DFT results

| formula | symmetry | system | theory | remark | result |
|---|---|---|---|---|---|
| InAl7N8 | Cm | Cd on the Al site (Cd_Al), ordered compound, not a random alloy, Wyckoff site 2a, 4 × N at d_avg = 1.91 Å | HSE06 | not checked against measurements | zero-phonon line for electron capture in charge state 0 3.64 eV; relaxation energy E_rel (electron capture, initial charge 0) 0.46 eV; ⟨ħω⟩ (e⁻ capture, initial q = 0) 76 meV; lower bound to the Huang-Rhys S factor for electron capture at a centre in charge state 0 6.1; classical barrier height Eb for radiationless electron capture at defect charge 0 5.53 eV; luminescence band maximum for radiative capture of an electron by the defect with charge 0 3.18 eV |
| h-BN | P6₃/mmc, hexagonal | Er replacing B | HSE06 | - | zero-phonon line for electron capture in charge state +1 4.91 eV; relaxation energy E_rel (electron capture, initial charge +1) 0.69 eV; ⟨ħω⟩ (e⁻ capture, initial q = +1) 112 meV; classical barrier height Eb for radiationless electron capture at defect charge +1 6.42 eV; luminescence band maximum for radiative capture of an electron by the defect with charge +1 4.22 eV; FWHM at room temperature of the luminescence from electron capture by a centre of charge +1 0.66 eV |
| 2H-MoS2 | P6_3/mmc | Fe on the Mo site (Fe_Mo) | DD-RSH-CAM | this method missed its lab check on levels | zero-phonon line for electron capture in charge state 0 0.98 eV; relaxation energy E_rel (electron capture, initial charge 0) 0.03 eV; luminescence band maximum for radiative capture of an electron by the defect with charge 0 0.95 eV; FWHM at room temperature of the luminescence from electron capture by a centre of charge 0 0.09 eV |
| wurtzite InN | P6_3mc | Ru interstitial defect (Ru_i) | DD-RSH-CAM | an unsure finite-size correction; a lower state may be missing; this method missed its lab check on levels | E_ZPL (hole capture, initial charge +2) 0.41 eV; structural relaxation energy after a defect of charge +2 captures a hole 0.56 eV; average vibrational quantum for hole capture by a center of charge +2 42 meV; classical hole capture barrier (q = +2) 0.01 eV |
| 4H-SiC | P6_3mc | Mn on the Si site (Mn_Si), at the 2a Wyckoff position with 4 C nearest neighbours, average distance 1.88 Å | DD-RSH-CAM | this method missed its lab check on levels | zero-phonon line for electron capture in charge state 0 1.93 eV; relaxation energy E_rel (electron capture, initial charge 0) 0.28 eV; ⟨ħω⟩ (e⁻ capture, initial q = 0) 87 meV; lower bound to the Huang-Rhys S factor for electron capture at a centre in charge state 0 3.3; classical barrier height Eb for radiationless electron capture at defect charge 0 2.39 eV; luminescence band maximum for radiative capture of an electron by the defect with charge 0 1.64 eV |
| 2H-WSe2 | P63/mmc | Ca on W's site | DD-RSH-CAM | - | E_ZPL (hole capture, initial charge -2) 1.08 eV; structural relaxation energy after a defect of charge -2 captures a hole 0.03 eV; Eem (radiative h⁺ capture, initial charge -2) 1.05 eV; PL FWHM (300 K, hole capture, initial charge -2) 0.09 eV |
| argutite (GeO2) | - | S on the O site (S_O) | HSE06 | - | zero-phonon line for electron capture in charge state +1 2.50 eV; relaxation energy E_rel (electron capture, initial charge +1) 0.91 eV; ⟨ħω⟩ (e⁻ capture, initial q = +1) 75 meV; lower bound to the Huang-Rhys S factor for electron capture at a centre in charge state +1 12.1; classical barrier height Eb for radiationless electron capture at defect charge +1 0.71 eV; luminescence band maximum for radiative capture of an electron by the defect with charge +1 1.60 eV |
| zinc-blende AlP | F-43m | interstitial Ru | r2SCAN with HSE06 band edges | a lower state may be missing | zero-phonon line for electron capture in charge state +2 1.35 eV; relaxation energy E_rel (electron capture, initial charge +2) 0.23 eV; ⟨ħω⟩ (e⁻ capture, initial q = +2) 42 meV; lower bound to the Huang-Rhys S factor for electron capture at a centre in charge state +2 5.4; classical barrier height Eb for radiationless electron capture at defect charge +2 1.39 eV; FWHM at room temperature of the luminescence from electron capture by a centre of charge +2 0.28 eV |
| β-Si3N4 | P63/m | interstitial Zn | r2SCAN with HSE06 band edges | a lower state may be missing | E_ZPL (hole capture, initial charge 0) 3.05 eV; structural relaxation energy after a defect of charge 0 captures a hole 0.87 eV; average vibrational quantum for hole capture by a center of charge 0 74 meV; classical hole capture barrier (q = 0) 1.35 eV; PL FWHM (300 K, hole capture, initial charge 0) 0.63 eV |
| tetragonal ZrO2 | - | Na on the Zr site (Na_Zr) | HSE06 | - | zero-phonon line for electron capture in charge state +3 4.71 eV; relaxation energy E_rel (electron capture, initial charge +3) 1.49 eV; ⟨ħω⟩ (e⁻ capture, initial q = +3) 77 meV; lower bound to the Huang-Rhys S factor for electron capture at a centre in charge state +3 19.4; classical barrier height Eb for radiationless electron capture at defect charge +3 1.75 eV; luminescence band maximum for radiative capture of an electron by the defect with charge +3 3.22 eV |
| α-quartz SiO2 | P3221 | interstitial Al | r2SCAN with HSE06 band edges | a lower state may be missing; an unsure finite-size correction | zero-phonon line for electron capture in charge state +3 4.05 eV; relaxation energy E_rel (electron capture, initial charge +3) 1.63 eV; ⟨ħω⟩ (e⁻ capture, initial q = +3) 41 meV; classical barrier height Eb for radiationless electron capture at defect charge +3 0.89 eV; FWHM at room temperature of the luminescence from electron capture by a centre of charge +3 0.75 eV |
| wurtzite AlN | P6_3mc | Ti interstitial defect (Ti_i) | HSE06 | a lower state may be missing; this method missed its lab check on levels | zero-phonon line for electron capture in charge state +3 3.37 eV; relaxation energy E_rel (electron capture, initial charge +3) 0.84 eV; ⟨ħω⟩ (e⁻ capture, initial q = +3) 90 meV; lower bound to the Huang-Rhys S factor for electron capture at a centre in charge state +3 9.3; classical barrier height Eb for radiationless electron capture at defect charge +3 1.89 eV; luminescence band maximum for radiative capture of an electron by the defect with charge +3 2.52 eV |
| zinc-blende GaP | F-43m | Ge on the Ga site (Ge_Ga) | HSE06 | a lower state may be missing; a charge may not be stable; this method missed its lab check on levels | E_ZPL (hole capture, initial charge 0) 1.99 eV; structural relaxation energy after a defect of charge 0 captures a hole 0.24 eV; average vibrational quantum for hole capture by a center of charge 0 38 meV; lower-bound Huang-Rhys factor for capture of a hole by the defect with charge 0 6.3; classical hole capture barrier (q = 0) 3.28 eV; Eem (radiative h⁺ capture, initial charge 0) 1.76 eV |
| CuAu-ordered GaAlAs2 | P-4m2 | Cr on the Al site (Cr_Al), alloy with an ordered atomic arrangement | r2SCAN with HSE06 band edges | this method missed its lab check on levels | E_ZPL (hole capture, initial charge -1) 1.05 eV; structural relaxation energy after a defect of charge -1 captures a hole 0.14 eV; average vibrational quantum for hole capture by a center of charge -1 22 meV; lower-bound Huang-Rhys factor for capture of a hole by the defect with charge -1 6.1; classical hole capture barrier (q = -1) 1.53 eV; PL FWHM (300 K, hole capture, initial charge -1) 0.20 eV |
| Pb2ZrTiO6 | R3m | vanadium (V, which isn't a vacancy) on Zr's site | HSE06 | this method missed its lab check on levels | zero-phonon line for electron capture in charge state +1 2.13 eV; relaxation energy E_rel (electron capture, initial charge +1) 1.23 eV; ⟨ħω⟩ (e⁻ capture, initial q = +1) 85 meV; classical barrier height Eb for radiationless electron capture at defect charge +1 0.17 eV; luminescence band maximum for radiative capture of an electron by the defect with charge +1 0.91 eV; FWHM at room temperature of the luminescence from electron capture by a centre of charge +1 0.79 eV |
| wurtzite GaN | - | Nb on the Ga site (Nb_Ga) | HSE06 | - | E_ZPL (hole capture, initial charge +1) 2.37 eV; structural relaxation energy after a defect of charge +1 captures a hole 0.65 eV; average vibrational quantum for hole capture by a center of charge +1 83 meV; lower-bound Huang-Rhys factor for capture of a hole by the defect with charge +1 7.8; classical hole capture barrier (q = +1) 1.15 eV; Eem (radiative h⁺ capture, initial charge +1) 1.72 eV |
| 2H-WS2 | - | In on the W site (In_W) | r2SCAN+rVV10 with HSE06 band edges | this method missed its lab check on levels | zero-phonon line for electron capture in charge state 0 1.13 eV; relaxation energy E_rel (electron capture, initial charge 0) 0.05 eV; FWHM at room temperature of the luminescence from electron capture by a centre of charge 0 0.12 eV |
| rock-salt MgO | - | Cu interstitial defect (Cu_i) | r2SCAN with HSE06 band edges | a lower state may be missing | zero-phonon line for electron capture in charge state +2 5.36 eV; relaxation energy E_rel (electron capture, initial charge +2) 1.16 eV; ⟨ħω⟩ (e⁻ capture, initial q = +2) 80 meV; classical barrier height Eb for radiationless electron capture at defect charge +2 3.78 eV; FWHM at room temperature of the luminescence from electron capture by a centre of charge +2 0.75 eV |
| ferroelectric orthorhombic HfO2 | - | La on the Hf site (La_Hf) | DD-RSH-CAM | this method missed its lab check on levels | zero-phonon line for electron capture in charge state 0 5.63 eV; relaxation energy E_rel (electron capture, initial charge 0) 1.59 eV; ⟨ħω⟩ (e⁻ capture, initial q = 0) 72 meV; lower bound to the Huang-Rhys S factor for electron capture at a centre in charge state 0 22.0; classical barrier height Eb for radiationless electron capture at defect charge 0 2.56 eV; luminescence band maximum for radiative capture of an electron by the defect with charge 0 4.04 eV |
| zinc-blende GeSi | - | Re on the Si site (Re_Si) | DD-RSH-CAM | - | zero-phonon line for electron capture in charge state 0 0.63 eV |
| HfZrO4 | P-1 | F on the O site (F_O), ordered alloy, Wyckoff 2i, site environment 1 Hf + 2 Zr + 1 O, d_avg = 2.20 Å | HSE06 | this method missed its lab check on levels | E_ZPL (hole capture, initial charge 0) 5.22 eV; structural relaxation energy after a defect of charge 0 captures a hole 0.79 eV; average vibrational quantum for hole capture by a center of charge 0 70 meV; lower-bound Huang-Rhys factor for capture of a hole by the defect with charge 0 11.2; classical hole capture barrier (q = 0) 6.23 eV; Eem (radiative h⁺ capture, initial charge 0) 4.43 eV |
| cassiterite (SnO2) | - | Mn interstitial defect (Mn_i) | HSE06 | a lower state may be missing; this method missed its lab check on levels | E_ZPL (hole capture, initial charge +2) 2.04 eV; structural relaxation energy after a defect of charge +2 captures a hole 1.32 eV; average vibrational quantum for hole capture by a center of charge +2 67 meV; lower-bound Huang-Rhys factor for capture of a hole by the defect with charge +2 19.8; classical hole capture barrier (q = +2) 0.10 eV |
| diamond cubic Si | - | substitutional Rh (Rh_Si) | r2SCAN with HSE06 band edges | - | E_ZPL (hole capture, initial charge 0) 0.62 eV |
| cubic CaF2 | - | W interstitial defect (W_i) | DD-RSH-CAM | a lower state may be missing; this method missed its lab check on levels | zero-phonon line for electron capture in charge state +4 6.93 eV; relaxation energy E_rel (electron capture, initial charge +4) 1.73 eV; ⟨ħω⟩ (e⁻ capture, initial q = +4) 64 meV; lower bound to the Huang-Rhys S factor for electron capture at a centre in charge state +4 27.2; classical barrier height Eb for radiationless electron capture at defect charge +4 3.89 eV; luminescence band maximum for radiative capture of an electron by the defect with charge +4 5.19 eV |